Simulation summary

## Al$_{4}$La in No. 139
r2SCAN results
energy of formation: -0.38 eV/atom
expt.: Al4La (β'): formation enthalpy = -176 kJ/mol

## Al$_{4}$Ca$_{2}$MgZn$_{3}$ in No. 115
r2SCAN results
field gradient Vzz (Ca): 1.25 ×10²¹ V/m²
field gradient's asymmetry (Ca): 0.47
quadrupole coupling size (Ca): 1.23 MHz
highest NQR line (Ca): 0.258 MHz
field gradient Vzz (Mg): -0.97 ×10²¹ V/m²
field gradient's asymmetry (Mg): 0.00

## Mo2OF8 in C2/m
HSE06 results
sizes of the largest moments within atomic spheres (Mo): 0.52 μB
sizes of the largest moments within atomic spheres (O): 0.21 μB

## Th3NpN6 in R-3
r2SCAN results
electron density of states mass: 7.4 m_e
effective density of conduction states at 300 K: 5e+20 per cm³
distance to the next conduction band of its spin: 0.00 eV
distance to the conduction bottom of the other spin: 0.03 eV
hole density of states mass: 20 m_e
effective density of valence states at 300 K: 2.3e+21 per cm³

## U2NpZrN4 in P2/m
r2SCAN results
mean Bader basin volume (U): 17.6 Å³
mean Bader basin volume (Np): 17.5 Å³
mean Bader basin volume (Zr): 12.0 Å³
mean Bader basin volume (N): 12.0 Å³

## RbTl4Br5 in Immm
r2SCAN+rVV10 results
mean Bader basin volume (Rb): 28.6 Å³
mean Bader basin volume (Tl): 33.3 Å³
mean Bader basin volume (Br): 41.0 Å³

## SrBi2S4 in R-3m
r2SCAN + SOC results
valence spin splitting: 0.00 meV
valence spin splitting coefficient α: 0.00 eV Å
conduction spin splitting: 0.00 meV
conduction spin splitting coefficient α: 0.00 eV Å

## Br$_{7}$Cs$_{2}$Mg$_{2}$Rb in No. 139
r2SCAN+rVV10 shifted to the HSE06 gap results
refractive index at long wavelengths: 1.76
electronic permittivity: 3.10
refractive index at 589 nm: 1.79
birefringence at long wavelengths: 0.003
birefringence at 589 nm: 0.003
Abbe number: 35

## monoclinic Ba2PdUO6 (barium palladium uranium oxide) in C2/m, #12
r2SCAN + SOC results
valence spin splitting: 0.00 meV
valence spin splitting coefficient α: 0.00 eV Å
conduction spin splitting: 0.00 meV
conduction spin splitting coefficient α: 0.00 eV Å

## Sc$_{13}$Zr$_{3}$ in No. 38
r2SCAN results
remark: metallic, and in good metals electrons carry most of the heat
bulk over shear modulus: 1.60
longitudinal sound speed: 5.62 km/s
transverse sound speed: 3.28 km/s
mean sound speed: 3.64 km/s
Debye temperature: 373 K
minimum lattice thermal conductivity: 0.80 W/(m K)

## Cl$_{5}$Hg$_{2}$Nb in No. 107
r2SCAN+rVV10 results
mean Bader basin volume (Hg): 32.7 Å³
mean Bader basin volume (Nb): 12.4 Å³
mean Bader basin volume (Cl): 29.7 Å³

## CuNi$_{4}$ in No. 87
r2SCAN results
computed band gap: 0.00 eV